| Crystal | Space group | Theory | Remark | Average electron effective mass [m_0] |
|---|---|---|---|---|
| CeNI | P4/nmm, #129 | PBEsol | doubtful | 5.90 |
| NaIn2I3 | Immm, #71 | r2SCAN | - | 0.40 |
| CsRbCa2Bi2 | P4mm | r2SCAN | - | 0.19 |
| MgNbOsGa | F-43m | r2SCAN | - | 0.36 |
| Cs3VO2S2 | Imm2 | PBEsol | - | 1.71 |
| SrCaSn | F-43m, #216 | PBEsol | - | 0.44 |
| Ca4Sc2Ga4O13 | I-42m | r2SCAN | - | 0.47 |
| Al4NP2As | P-4m2, #115 | PBEsol | - | 0.19 |
| CsK3H4O4 | P1, #1 | LDA | - | 0.42 |
| Cu2HgI4 | P-42m, #111 | PBEsol | - | 0.22 |
| TlHIBr | Ima2, #46 | r2SCAN | - | 0.32 |
| Be3ZnSe3Te | Pm, #6 | WC | - | 0.40 |
| NaK3Br4 | Cmmm, #65 | AM05 | - | 0.37 |
| K2MgGeSe2S2 | C2 | vdW-DF2 | - | 0.72 |
| Li2LaGaO4 | I-42m, #121 | r²SCAN+D3(BJ)-ATM | - | 0.56 |
| Ga2Al2P3Sb | R3m, #160 | r2SCAN | - | 0.19 |